First-principles data

Hf2TiRh in #123 by r2SCAN (remark: doubtful) -> avg. Fermi velocity v_F 2.747 10⁵ m/s
YRhC2 in Amm2, +2% uniaxial strain along [010], other dimensions held by r2SCAN (remark: doubtful) -> avg. Fermi velocity v_F 3.685 10⁵ m/s
Hf2PdGa in #225 by vdW-DF3-opt2 (remark: doubtful) -> avg. Fermi velocity v_F 2.174 10⁵ m/s
CeAu2Cd in Fm-3m by PBEsol (remark: doubtful) -> avg. Fermi velocity v_F 2.058 10⁵ m/s, largest local spin magnetic moment μ_spin 0.345 μB
Ba2CoGa in #160 by LDA (remark: doubtful) -> avg. Fermi velocity v_F 2.232 10⁵ m/s
SrPd in #166 by vdW-DF3-opt2 (remark: doubtful) -> avg. Fermi velocity v_F 2.531 10⁵ m/s
MgAu2Zn in P4/mmm by HISS+SOC (remark: doubtful) -> avg. Fermi velocity v_F 15.32 10⁵ m/s
NbTa2Mo in F-43m, on the lattice of NbW2Mo by SCAN+rVV10 (remark: doubtful) -> avg. Fermi velocity v_F 6.534 10⁵ m/s
In2SnPb in #119, uniaxially strained by -2% along [010] by PBEsol (remark: doubtful) -> avg. Fermi velocity v_F 9.827 10⁵ m/s
NbW3 in #71 by vdW-DF2 (remark: doubtful) -> avg. Fermi velocity v_F 7.293 10⁵ m/s
CaLa3 in P-6m2 by HSE06 (remark: doubtful) -> avg. Fermi velocity v_F 2.223 10⁵ m/s
ZrS in #129, under biaxial strain of +1.6% in the (110) plane by TM (remark: doubtful) -> avg. Fermi velocity v_F 4.414 10⁵ m/s
LiCu3 in #221 by PBEsol (remark: doubtful) -> avg. Fermi velocity v_F 7.537 10⁵ m/s
SrMgIrGa in #160, same cell size and shape as SrMgNiGa by r2SCAN+SOC (remark: doubtful) -> avg. Fermi velocity v_F 4.673 10⁵ m/s
BiTe3 in P4/mmm by N12 -> avg. Fermi velocity v_F 11.29 10⁵ m/s
Au2InSn in #160 by LDA (remark: doubtful) -> avg. Fermi velocity v_F 10.26 10⁵ m/s